According to r2SCAN+rVV10, the reaction HfCp(OMe)3 → Hf(C5H5)(OMe)2* + OMe* (HfCp(OMe)3 = (cyclopentadienyl)trimethoxohafnium) on clean c-TaN(100), distorted (1.54 nm² supercell) (remark: this method missed its lab check on barriers; a structure isn't fully relaxed; the ideal slab's distortion is peculiar to this cell) has a reaction barrier from the adsorbed state of 1.93 eV and a transition-state level, with the zero of energy at the separated reactants of -2.65 eV.

At the HSE06-D3(BJ)//r2SCAN+rVV10 level, the reaction Si3H8 → SiH2(SiH3)* + SiH3* (opening one of the surface's Si-Si bonds) on H–Si(110) (every top-layer Si singly H-terminated) (1.25 nm² supercell) (remark: r2SCAN+rVV10 missed its lab check on barriers) shows a reaction barrier from the adsorbed state of 3.04 eV and a transition-state level, with the zero of energy at the separated reactants of 2.54 eV.